{"formula": "Sn2SiC", "sg": "R3m", "case": "(11-20) surface plane, 7.7 Å thin film", "xc": "r²SCAN", "surface energy [J/m²]": 0.7}